| Crystal | Space group | System | Theory | Remark | Result |
|---|---|---|---|---|---|
| GaAs | - | Ga_As-Ga_As, charge -1, spin 1/2, about C1 symmetry, nucleus: As with 4 Ga at 2.45 to 2.47 Å, 3.99 Å from the atom with the most spin | PBEsol on HSE06 geometries | sensitive to the k-mesh; rough, as it's sensitive to the k-mesh; the isotropic part lacks core polarization; in a test radical the isotropic part was over 25% off the all-electron value | Fermi contact hyperfine constant of ⁷⁵As 21.6 MHz; axial component T of the As-75 hyperfine tensor (A∥ = a_iso + 2T) 17.0 MHz |
| sapphire (Al2O3) | - | Zr_Al-Ga_Al, charge 0, spin 1/2, about C1 symmetry, nucleus: Zr with 6 O at 2.00 to 2.19 Å, part of the defect and with the most spin | DD-PBE0 on HSE06 geometries | not checked against measurements; this charge is never the stable one | CQ(⁹¹Zr) -48.0 MHz |
| H-terminated Ge(111) (one H per top Ge atom) with 3.2 H per nm² additionally adsorbed | - | removal of one surface atom as GeH2(g), 1.25 nm² surface cell | r2SCAN+rVV10 | not checked against measurements; a rebuilt layer, which a real surface needn't reach; an upper bound | ΔE_rem (minimum over sites found, any ligands supplied by the surface) 2.41 eV |
| In-Ga-Zn oxide (amorphous, 3:2:1 metal atomic ratio) | - | In atom (bonded to 5 O; 3.46 Å from the defect) at an O vacancy holding one H (charge +1; as H on metal; the missing O was bonded to 1 In, 1 Ga and 2 Zn; nearest metals In at 2.0 Å, Zn at 2.1 Å, Zn at 2.3 Å, Ga at 2.5 Å and In at 3.6 Å) | DFT (r2SCAN) | not checked against measurements; a learned potential made the glass; includes a lasting rearrangement of the glass; without the cell's charged background, about 0.2 eV higher per unit of positive charge; with the core hole its sign may differ | initial-state In 1s core-level binding energy shift relative to the In average in the defect-free film -0.06 eV; ΔEB(In 1s, initial state) with respect to the same site in the defect-free cell 0.05 eV |
| reaction Si2H6* → 2 SiH3* on Ni/Si-terminated NiSi(111) precovered with 1.9 acac per nm² | - | 1.54 nm² cell, acac: acetylacetonate | rev-vdW-DF2 | not checked against measurements | reaction energy with each species adsorbed separately -1.16 eV |
| RhSi | No. 62 | I trapped at a vacancy of Rh, I coordinated by 5 Rh and 5 Si, one Si displaced from its site onto the Rh sublattice, vacancy formation energy included, I referenced to I2 gas and removed Rh to elemental Rh | r2SCAN+rVV10 on rescaled r2SCAN geometries | not checked against measurements | solution energy without ZPE correction 6.00 eV; solution energy including r2SCAN zero-point energy 6.02 eV |
| alpha-quartz SiO2 | - | H_i-P_Si, M_tot = 1 μ_B at q = -1, M_tot = 0 μ_B at q = -2, metastable state at q = -2 | hybrid DFT (HSE06) | one charge is never the lowest (negative U); a lower electronic state was found; the pair isn't bound at some charges; such values missed their lab check | Franck–Condon relaxation energy in charge state -1 after a vertical transition from charge state -2 2.49 eV; Franck–Condon relaxation energy in charge state -2 after a vertical transition from charge state -1 2.12 eV |
| Nb | - | Fe_Nb | DFT (PBEsol) | this method makes the host too soft in shear; this method missed its lab check | dE_f/dε for biaxial strain in the (110) plane, tension positive 45 meV/%; slope of defect formation energy vs. axial tensile strain, uniaxial stress in the [100] direction 28 meV/% |
| an As dangling bond (backed by one As, one Ga and one In) with Se in place of the As near the interface of Al2O3 on As-terminated In0.5Ga0.5As(001) | - | 0.9 Å into the In0.5Ga0.5As from interface 1, the upper As-terminated (001) face of In0.5Ga0.5As against Al2O3 | HISS | one site in one model; not checked against measurements | passivation reaction energy (negative if exothermic) exchanging atoms with trigonal Se and grey As (Fermi level at mid-gap of In0.5Ga0.5As) -1.11 eV |
| *NH3 + *O → *NH2 + *OH on the mixed Si/Ti-terminated Ti5Si3(0001) surface | - | - | harmonic transition-state theory on r2SCAN+rVV10//rev-vdW-DF2 | the same calculation in rev-vdW-DF2 missed its lab check on barriers; run without spin, with rev-vdW-DF2's change with spin added; the program warned about an electronic state; an adsorbed atom has sunk below the surface | log10 of the forward rate constant in s⁻¹ at 200 °C, per site at unit coverages -7.5; log10 of the forward rate constant in s⁻¹ at 300 °C, per site at unit coverages -4.0; log10 of the forward rate constant in s⁻¹ at 400 °C, per site at unit coverages -1.5 |
| the reaction CFO* → CF* + O* on Ir(100) | - | - | harmonic transition-state theory on optB88-vdW//rev-vdW-DF2 | the same calculation in rev-vdW-DF2 missed its lab check on barriers | base-10 logarithm of the forward reaction rate constant in s⁻¹ at 200 °C 4.6; base-10 logarithm of the forward reaction rate constant in s⁻¹ at 300 °C 5.9; base-10 logarithm of the forward reaction rate constant in s⁻¹ at 400 °C 6.9; log₁₀(k_−1/s⁻¹), reverse step, per site with θ = 1 for each reacting adsorbate, T = 300 °C 6.0 |
| InP | - | Sb_In, minimum-energy configuration at every charge state | DD-r2SCAN | - | diagonal component of the isotropic elastic dipole tensor, P11 = P22 = P33 (charge state +2, EF at VBM, positive for lattice expansion) 2.6 eV |
| hydroxylated rutile SnO2(110), with 4.7 terminal OH and 4.7 bridging OH per nm² | - | ordered monolayer of the silanetriol C18H40O3Si (O-H* + R-Si(OH)3 → O-Si(OH)2R* + H2O, R = octadecyl) | r2SCAN+rVV10 on rev-vdW-DF2 geometries | this kind of calculation missed its lab check; sensitive to the slab's thickness; the silanes aren't cross-linked | surface coverage giving the lowest energy per molecule, out of 3.11 and 4.66 3.11 molecules/nm² |
| an extra Mo atom in amorphous Hf2Si2O5N2 | - | mean over cells' lowest sites | HSE06 on r2SCAN geometries | not checked against measurements; a learned potential made the glass | transition level ε(4+/5+) measured from the VBM 0.58 eV; transition level ε(3+/4+) measured from the VBM 1.05 eV; transition level ε(2+/3+) measured from the VBM 2.09 eV; transition level ε(0/2+) measured from the VBM 2.94 eV |
| Σ = 5 (210) symmetric tilt boundary about [001] in fcc copper decorated with substitutional titanium | - | 30-site bicrystal, 3.6 Å wide at its narrowest, GBs every 12 Å, one Ti atom per 0.14 nm² of GB, strained along the GB normal at 0 K with lateral lattice constants fixed, ε = 0 at the pristine bicrystal length, positive = tensile | RPBE | not fully relaxed | normal stress σ at a strain of 18% 8.9 GPa |
| GaP | No. 216 | interstitial Na at the coherent twin boundary on (111), rotational twin, q = +1, referenced to its lowest-energy bulk site on the polar fault's low-energy side | HSE06 on r2SCAN geometries (VASP) | not checked against measurements; uncertain by about 0.005 eV from the potential step across the fault | site energy at 0.1 Å from the fault center toward the anion face, next to 3 P and 3 Ga -0.542 eV |
| bare m-HfO2(-111) surface | - | one impact of a neutral 25 eV Ar atom, polar angle 30° from the surface normal, flight line 1.97 Å from O 1.0 Å down from the top and 0.48 Å from Hf 1.5 Å down from the top, slab temperature 0 K, depth = distance below the highest host atom, negative if above | r2SCAN molecular dynamics | one trajectory, not a mean | slab kinetic energy at 37.4 fs 2.68 eV; slab kinetic energy at 41.6 fs 7.02 eV; slab kinetic energy at 59.2 fs 7.37 eV; slab kinetic energy at 67.3 fs 5.66 eV; slab kinetic energy at 75.4 fs 4.67 eV; slab kinetic energy at 91.6 fs 4.06 eV |
| decomposition of SiH2Cl2* to SiH2Cl* + Cl* over silicon-terminated tetragonal WSi2(112) with preadsorbed tungsten (18.5 atoms/nm²) | - | surface cell area 1.24 nm² | optB88-vdW//rev-vdW-DF2 | the same calculation in rev-vdW-DF2 missed its lab check on clean surfaces' barriers; the layer is metastable; only an estimate, as no saddle converged; further bonds break past the saddle | Ea,app (from the gas-phase reactant) -3.68 eV |
| cubic Sc2O3 | Ia-3 | F on O's site next to a vacancy of Sc, in its lowest form at each charge | DFT (r2SCAN) | not checked against measurements | lowest eigenvalue of the elastic dipole tensor in charge state -2, with the Fermi level at the VBM (positive for lattice expansion) 4.8 eV; elastic dipole tensor, middle principal component, q = -2, EF at VBM, positive if the defect expands the lattice 6.6 eV; largest principal value of the elastic dipole tensor in charge state -2 with the Fermi level at the VBM (positive for lattice expansion) 12.9 eV |
| the reaction Al(EtCp)Cl2* → Al(EtCp)Cl* + Cl* on Al-terminated Ni2Al3(10-11) | - | - | harmonic transition-state theory on RPBE//rev-vdW-DF2 | - | base-10 logarithm of the forward reaction rate constant in s⁻¹ at 200 °C 6.9; base-10 logarithm of the forward reaction rate constant in s⁻¹ at 300 °C 7.7; base-10 logarithm of the forward reaction rate constant in s⁻¹ at 400 °C 8.3; log₁₀(k_−1/s⁻¹), reverse step, per site with θ = 1 for each reacting adsorbate, T = 300 °C 8.2; log10 of the reactive sticking coefficient at 300 °C 0.0 |
| O-deficient site (V_O) with added S close to the a-Al2O3/a-InGa3Zn2O8 interface | - | distance from interface 1 into the amorphous Al2O3: 0.7 Å | TASK | one site in one model; shallow levels aren't counted; the passivant doesn't stay bonded at the defect; the defect moves or rebonds away from this site; includes a wider rearrangement of the stack; a more oxidized form may be more stable; its depth differs with its charge | equilibrium charge state for EF = E_VBM of a-InGa3Zn2O8 6 e |
| amorphous In-Ga-Zn oxide (In:Ga:Zn = 2:1:3) | - | O atom (of a hydroxyl; neighbours Zn at 2.00 Å (which has 4 O), Zn at 2.04 Å (4 O), In at 2.46 Å (6 O); H at 0.995 Å; 1.0 Å from the defect) at interstitial H (charge +1; as a hydroxyl; nearest metals Zn at 2.5 Å, Zn at 2.5 Å, Zn at 2.6 Å, In at 2.7 Å and In at 3.2 Å) | DFT (r2SCAN) | such values missed their lab check; a learned potential made the glass; includes a lasting rearrangement of the glass | nuclear quadrupole coupling constant C_Q of ¹⁷O -4.40 MHz; ηQ 0.18 |
| reaction Ru(C6H6)(chd)* → Ru(cyclo[CH2CHCHCHCHCH])(C6H6)* + H* on Ru(10-15) precovered with 5.9 NH per nm² | - | 1.69 nm² cell, chd: 1,3-cyclohexadiene | harmonic transition-state theory on RPBE//rev-vdW-DF2 | the barrier may be far too high, as the path may not begin at the reactant's lowest pose; the layer rearranges into a higher form than its reference, and a lower one may exist; the search may have missed a lower arrangement of the layer; DFT didn't follow the whole path; may be too fast, as any rise to the separated fragments isn't counted | log10 of the reactive sticking probability at 300 °C, assuming no blocking by the layer -23.5 |
| CdMg3Te4 | No. 215 | Ag_Mg, atomically ordered alloy | hybrid DFT (HSE06) | - | r_min(Ag–Te), charge state q = +1 2.75 Å; Ag off-site displacement, q = +1 0.09 Å |
| C2H5(a) → CH3(a) + CH2(a) on the rhodium (100) surface | - | - | harmonic transition-state theory on optB88-vdW//rev-vdW-DF2 | the same calculation in rev-vdW-DF2 missed its lab check on barriers | base-10 logarithm of the forward reaction rate constant in s⁻¹ at 200 °C 2.7; base-10 logarithm of the forward reaction rate constant in s⁻¹ at 300 °C 4.5; base-10 logarithm of the forward reaction rate constant in s⁻¹ at 400 °C 5.8; log₁₀(k_−1/s⁻¹), reverse step, per site with θ = 1 for each reacting adsorbate, T = 300 °C 4.3 |
| metathesis reaction TaH2Cl3 + SiH4 → TaH3Cl2 + SiH3Cl in the gas phase | - | - | ωB97M-V//ωB97X-D3(BJ) | not checked against measurements | 298 K reaction enthalpy 57.7 kJ mol⁻¹; free enthalpy of reaction ΔrG at 100 °C and 1 bar 49.3 kJ mol⁻¹; free enthalpy of reaction ΔrG at 200 °C and 1 bar 46.8 kJ mol⁻¹; free enthalpy of reaction ΔrG at 300 °C and 1 bar 44.1 kJ mol⁻¹; free enthalpy of reaction ΔrG at 400 °C and 1 bar 41.5 kJ mol⁻¹ |
| Al4Sb3As | No. 215 | Si_As, ordered alloy, at the chemical-potential limit that minimizes the defect formation energy, μ_Si = 0 eV and μ_As = -1.22 eV referenced to the elements | r2SCAN+rVV10 with HSE06 band edges + a hydrogenic model with r2SCAN's band mass | not checked against measurements | formation energy (charge 0, Fermi level at VBM) 1.05 eV |
| O interstitial in amorphous InGaZnO4 (cooling rate 3 K/ps) | - | at a site where it rests at charge 0 as a peroxide ion, with O bonded to Zn at 2.08 Å, Ga at 2.20 Å, Zn at 2.21 Å, and O bonded to Ga at 1.93 Å, In at 2.20 Å | DFT (r2SCAN) | a learned potential made the glass; not checked against measurements, and a related check on crystals missed; one site in one model; includes a lasting rearrangement of the glass | transition level ε(2−/0) measured from the VBM 0.42 eV |
| θ-TaN(0001) terminated by a full layer of NH at the sites of the next N layer | - | reaction N-H* + SiMe3(NMe2) → N-SiMe3* + HNMe2 (first ligand exchange), 0.89 nm² surface cell | r2SCAN+rVV10 | its electronic state is in doubt | ZPE shift of the forward reaction barrier, from the adsorbed state 0.00 eV; zero-point energy correction to the transition-state energy relative to the separated reactants 0.01 eV; ΔE_ZPE of adsorption, prior to reaction 0.01 eV; ΔE_ZPE of the overall reaction, from separated reactants to separated products 0.04 eV |
| m-ZrO2 | - | Sr_Zr-Ge_Zr, charge -1, spin 1/2, about C1 symmetry, nucleus: O with 3 Zr at 2.06 to 2.14 Å, 2.71 Å from the atom with the most spin | hybrid DFT (HSE06) | this charge is never the stable one | oxygen-17 hyperfine interaction tensor eigenvalue closest to zero -1.16 MHz; principal component of A(¹⁷O) with the second-largest magnitude -1.29 MHz; principal component of A(¹⁷O) with the largest absolute value -10.6 MHz; core-polarization contribution to the ¹⁷O isotropic hyperfine coupling constant 2.43 MHz |
| 4H-SiC | - | V_C-B_C, on two quasi-cubic C lattice sites, total spin moment 1 μB in the 0 charge state and 0 μB in the -1 charge state | r2SCAN + one-dimensional multiphonon theory with HSE06 coupling | such values missed their lab check badly, and real capture can be far faster | electron capture cross section by direct multiphonon emission at 300 K for the defect in charge state 0 1.1e-16 cm² |
| surface reaction CNH2* → CNH* + H* over θ-CuAl2(101) (Al/Cu termination) | - | - | optB88-vdW//rev-vdW-DF2 | not checked against measurements | reaction energy with each species adsorbed separately -0.13 eV |